compound; system; functional; remark; result
a-InGaZnO4; "O atom (bonded to 2 In and 1 Ga; 3.96 Å from the defect) at an O vacancy holding one H (charge +1; as H on metal; the missing O was bonded to 1 In, 1 Ga and 2 Zn; nearest metals Zn at 2.1 Å, Ga at 2.1 Å, In at 2.1 Å, Zn at 2.3 Å and Zn at 3.3 Å)"; HSE06 on r2SCAN geometries; "such values missed their lab check; a learned potential made the glass"; quadrupole coupling C_Q of ¹⁷O 4.01 MHz
a-Ga2O3; "O atom (bonded to 3 Ga; 3.53 Å from the defect) at interstitial H (charge -1; as a hydroxyl; nearest metals Ga at 2.4 Å, Ga at 2.7 Å, Ga at 2.8 Å, Ga at 2.9 Å and Ga at 3.1 Å)"; LAK on r2SCAN geometries; "such values missed their lab check; a learned potential made the glass; metals trap two of the electrons, and in HSE06 such forms are almost never as stable as charge +1; the sign means little, as η is near 1"; quadrupole coupling C_Q of ¹⁷O -4.16 MHz
amorphous In-Ga-Zn oxide (In:Ga:Zn = 1:2:1); "O atom (bonded to 4 Zn; 2.70 Å from the defect) at interstitial H (charge -1; as a hydroxyl; nearest metals Zn at 2.4 Å, Ga at 2.5 Å, Zn at 2.6 Å, Ga at 2.7 Å and Zn at 2.7 Å)"; LAK on r2SCAN geometries; "such values missed their lab check; a learned potential made the glass; it may ionize in a larger cell; metals trap two of the electrons, and in HSE06 such forms are almost never as stable as charge +1; the sign means little, as η is near 1"; quadrupole coupling C_Q of ¹⁷O -1.65 MHz
a-GaZnO (Ga:Zn = 1:1); "O atom (bonded to 1 Ga and 2 Zn; 3.05 Å from the defect) at an O vacancy holding one H (charge -1; as H on metal; the missing O was bonded to 2 Ga and 2 Zn; nearest metals Ga at 1.3 Å, Zn at 1.8 Å, Zn at 2.1 Å, Zn at 3.2 Å and Zn at 3.4 Å)"; HSE06 on r2SCAN geometries; "such values missed their lab check; a learned potential made the glass; metals trap two of the electrons, and in HSE06 such forms are almost never as stable as charge +1"; quadrupole coupling C_Q of ¹⁷O 4.88 MHz
a-InGaZnO (In:Ga:Zn = 5:1:6); "O atom (bonded to 2 In and 1 Zn; 1.93 Å from the defect) at interstitial H (charge -1; as a hydroxyl; nearest metals In at 2.6 Å, In at 2.7 Å, In at 2.7 Å, Zn at 2.8 Å and Ga at 2.9 Å)"; r2SCAN meta-GGA; "such values missed their lab check; a learned potential made the glass; metals trap two of the electrons, and in HSE06 such forms are almost never as stable as charge +1; includes a lasting rearrangement of the glass"; "quadrupole coupling C_Q of ¹⁷O 3.71 MHz; field-gradient asymmetry η 0.31"
a-InGaO (In:Ga = 1:2); "O atom (bonded to 3 In and 1 Ga; 3.44 Å from the defect) at an O vacancy (charge +2; the missing O was bonded to 2 In and 1 Ga; nearest metals Ga at 2.1 Å, In at 2.4 Å, In at 2.7 Å, Ga at 3.0 Å and Ga at 3.4 Å)"; HSE06 on r2SCAN geometries; "such values missed their lab check; a learned potential made the glass"; quadrupole coupling C_Q of ¹⁷O 2.00 MHz
a-InGaZnO (In:Ga:Zn = 3:1:2); O atom (bonded to 2 In and 1 Ga at 1.91 to 2.10 Å), defect-free, quenched sample 4; r2SCAN with semicore states; "such values missed their lab check; a learned potential made the glass"; quadrupole coupling C_Q of ¹⁷O 5.08 MHz
a-InGaZnO (In:Ga:Zn = 1:3:2); "O atom (bonded to 2 Ga and 1 Zn; 3.23 Å from the defect) at an O vacancy (charge 0; the missing O was bonded to 1 In, 1 Ga and 2 Zn; nearest metals Ga at 1.5 Å, Zn at 1.5 Å, Zn at 2.3 Å, In at 2.7 Å and Ga at 3.4 Å)"; LAK on r2SCAN geometries; "such values missed their lab check; a learned potential made the glass"; quadrupole coupling C_Q of ¹⁷O 4.13 MHz
amorphous In-Zn oxide (In:Zn = 1:5); "O atom (bonded to 1 In and 3 Zn; 3.67 Å from the defect) at an O vacancy holding two H (charge +2; as one H on metal and a hydroxyl; the missing O was bonded to 1 In and 3 Zn; nearest metals Zn at 1.9 Å, Zn at 2.2 Å, In at 2.3 Å, Zn at 2.8 Å and Zn at 3.1 Å)"; LAK on r2SCAN geometries; "such values missed their lab check; a learned potential made the glass"; quadrupole coupling C_Q of ¹⁷O -2.87 MHz
a-InZnO (In:Zn = 1:3); "O atom (bonded to 3 In and 1 Zn; 3.75 Å from the defect) at an O vacancy (charge 0; the missing O was bonded to 1 In and 3 Zn; nearest metals Zn at 1.7 Å, In at 1.9 Å, Zn at 2.1 Å, Zn at 2.4 Å and Zn at 3.2 Å)"; LAK on r2SCAN geometries; "such values missed their lab check; a learned potential made the glass; it may ionize in a larger cell; the sign means little, as η is near 1"; quadrupole coupling C_Q of ¹⁷O -1.89 MHz
a-InGaZnO (In:Ga:Zn = 4:1:1); "O atom (neighbours Ga at 1.88 Å (which has 4 O), Zn at 1.94 Å (4 O), In at 2.22 Å (5 O), In at 2.52 Å (6 O); 2.63 Å from the defect) at an O vacancy holding one H (charge +1; as H on metal; the missing O was bonded to 2 In, 1 Ga and 1 Zn; nearest metals Ga at 2.0 Å, Zn at 2.2 Å, In at 2.4 Å, In at 2.6 Å and In at 2.8 Å)"; HSE06 on r2SCAN geometries; "such values missed their lab check; a learned potential made the glass; the sign means little, as η is near 1"; "quadrupole coupling C_Q of ¹⁷O 3.47 MHz; field-gradient asymmetry η 0.83"
a-In2O3; "O atom (bonded to 4 In; 3.00 Å from the defect) at an O vacancy (charge 0; the missing O was bonded to 4 In; nearest metals In at 1.8 Å, In at 2.0 Å, In at 2.6 Å, In at 3.0 Å and In at 3.7 Å)"; HSE06 on r2SCAN geometries; "such values missed their lab check; a learned potential made the glass; it may ionize in a larger cell"; quadrupole coupling C_Q of ¹⁷O 4.04 MHz